DFT results

Within r2SCAN on HSE06 geometries, a Ti interstitial defect in hexagonal GaN (charge +2, spin 1, about C3v symmetry, nucleus: Ga with 4 N at 1.94 to 1.97 Å, 4.08 Å from the atom with the most spin, mean of 3 alike) is found to have a ⁶⁹Ga nuclear quadrupole coupling eQV_zz/h of 13.0 MHz and a site spin magnetisation (Voronoi-cell integration) of 0.003 electrons.
The H–F complex (Hᵢ–Fᵢ) in InGaZnO₄ (#10) (Ga and Zn ordered in rows, charge +1, spin 1/2, about C1 symmetry, nucleus: Ga with 5 O at 1.88 to 2.07 Å, 1.91 Å from the atom with the most spin) was studied in HSE06 hybrid DFT (remark: a lower, rearranged state exists), where its ⁶⁹Ga nuclear quadrupole coupling eQV_zz/h equals 13.3 MHz, its asymmetry parameter η equals 0.13, its site spin magnetisation (Voronoi-cell integration) equals -0.012 electrons, its PAW-sphere s spin population of the atom equals -0.006 electrons and its net p-electron spin within the atom's projector augmented-wave sphere equals -0.010 electrons.
A vacancy of Ga in beta-Ga2O3 (C2/m) (charge -1, spin 1, on the Ga site with 4 O at a mean 1.84 Å, about C2h symmetry, nucleus: Ga with 6 O at 1.97 to 2.03 Å, part of the defect, 3.72 Å from the atom with the most spin) was studied in r2SCAN on HSE06 geometries, where its ⁶⁹Ga nuclear quadrupole coupling eQV_zz/h equals 19.3 MHz and its site spin magnetisation (Voronoi-cell integration) equals -0.001 electrons.